DFT results

Within ωB97M-V/SMD//B3LYP-D4, the cleavage of the Si–Ge bond by aqueous HF2⁻ in the Si(GeH3)(OH)2-GeH3 cluster model of SiGe (no further explicit waters, etchant at 1 mol/L, associative path) (remark: this method missed its lab check; with so few waters the separated reactants lie too high, so the etchant seems too reactive) is found to have an Eel(reactant complex) − Eel(separated reactants) of -47.4 kJ mol⁻¹, an electronic energy of transition state 1 (silicon–fluorine bond formation) referenced to the infinitely separated reactants of -14.1 kJ mol⁻¹, an electronic energy of formation of the first intermediate (adduct) from the isolated reactants of -36.5 kJ mol⁻¹, an electronic energy change from the isolated reactants to transition state 2 (Si-Ge bond dissociation) of -25.7 kJ mol⁻¹, an electronic energy ΔE of intermediate 2 (after bond scission, with a new group bound to the centre) referenced to the free reactants of -27.0 kJ mol⁻¹ and an E_rel of TS3 (2 H transfers, electronic energy, zero at isolated reactants) of -19.9 kJ mol⁻¹.
Within ωB97X-D3(BJ), the gas-phase abstraction Pt(MeCp)(CH3)3 + H → Pt(cyclo[C(CH2)CHCHCHCH])(CH3)3 + H2 is found to have a doublet TS entropy relative to isolated reactants (T = 298 K, p = 1 bar) of -95.9 J/(mol K) and a ZPE contribution to ΔH‡ relative to the separated reactants on the doublet surface of -6.1 kJ mol⁻¹.
Within LDA on r2SCAN+rVV10 geometries, an unsupported 6-cation-layer slab model of the rutile (P42/mnm) TiO2 (101) surface ((2×1) surface cell of 50 Å², 7 H2O adsorbed per side) (remark: not checked against measurements; these methods wrongly put other TiO2 phases below rutile) is found to have an energy relative to bulk rutile (P42/mnm) and isolated H2O at 0 K of -418.7 meV per cation.
Within HSE06//r2SCAN+rVV10, the reaction NH2(surface) + HBr(g) → Br(surface) + NH3(g) on β-phase Si3N4(0001) with 6.0 nm⁻² NH2 and 6.0 nm⁻² NH, with 6.0 nm⁻² NH2 exchanged for Br (1.50 nm² surface cell) (remark: not checked against measurements) is found to have a mean differential reaction energy over the range from zero to this coverage of -0.24 eV and an average ΔE of reaction over the coverage range from 4.0 per nm² to the present coverage of -0.11 eV.